compound, system, theory, remark, result
cyclo[CH(Si)CHCHCHCH] adsorbed on Sc/Si-terminated ScSi(010) (axes c < a < b), -, optB88-vdW//rev-vdW-DF2, "the same calculation in rev-vdW-DF2 missed its lab check; some starts fell apart, so it may be short-lived", "formation energy (against SiH4(g), CH4(g) and H2(g)) 4.69 eV"
low-density a-InGaZnO4 model with ρ = 5.24 g·cm⁻³, "In atom (bonded to 5 O; 3.09 Å from the defect) at interstitial H (charge -1; as H on metal; nearest metals Zn at 1.6 Å, Zn at 2.6 Å, Ga at 2.7 Å, Zn at 3.1 Å and In at 3.1 Å)", r²SCAN, "such values missed their lab check, which had only other elements; a learned potential made the glass; usually not the lowest form at this charge", quadrupole coupling C_Q of ¹¹⁵In 165 MHz; field-gradient asymmetry η 0.75
gas-phase reaction Se(OiPr)2 → Se(OH)(OiPr) + propene, -, transition-state theory on CCSD(T)//PBE0-D3(BJ), not checked against measurements, log10 of the high-pressure rate constant in s⁻¹ (200 °C) -12.4; log10 of the high-pressure rate constant in s⁻¹ (300 °C) -7.7; log10 of the high-pressure rate constant in s⁻¹ (400 °C) -4.5
near-interfacial H_i defect in an a-HfO2/a-SiO2 stack, "5.5 Å into the amorphous HfO2 from interface 2, bonded to 1 O at charge +2, bonded to 3 Hf at charge -1", HSE, "one site in one model; the H stays a proton, with its electrons on the stack's own atoms; a charge may be bound only by the small cell; this method missed its lab check", effective correlation energy U (charge +1) 5.48 eV